Simulation summary

When double perovskite Ba2HoSbO6 ((001)-plane biaxial strain: -1.5%) is calculated with DFT-r2SCAN (remark: not the ground state), the volume is 14.6 Å³ per atom.

We ran DFT-r2SCAN on Sr2Pd3 (Immm) and found that its volume is 23.3 Å³ per atom.

We ran r²SCAN+rVV10 on Hf2ZrTi3N6 (C2/m) (external pressure of 3 GPa) and found that its volume is 10.5 Å³ per atom.

When B7NSb6 (I-4m2) is calculated with DFT-PBEsol, the volume is 16.0 Å³ per atom.

When K2Cd2OSe2 (C2/m) is calculated with SevenNet-0 (machine-learned potential), the volume is 26.8 Å³ per atom.

When Ir6Ge2Si (P-6) is calculated with SOGGA, the volume is 14.3 Å³ per atom.

We ran DFT-r2SCAN on BaSrAl2Ga2O8 (P-3) ((0001)-plane biaxial strain: -0.5%) and found that its volume is 14.0 Å³ per atom.

We ran r²SCAN+rVV10 on WMoIrNi (Pmmm) and found that its volume is 13.8 Å³ per atom.